formula	case	theory	remark	thermodynamic transition level ε(+2/+1) relative to the 4H-SiC valence band maximum [eV]
vacancy on the C site near the interface of SiO2 on the polar faces of 4H-polytype SiC, model 3	0.7 Å into the 4H-SiC from interface 2, the C face, (000-1), of 4H-SiC against SiO2, at a site bonded to 4 Si	TASK	one site in one model; a metastable level in HSE06; the defect moves or rebonds away from this site; not converged with the cell's size; the same calculation in HSE06 missed its lab check	2.43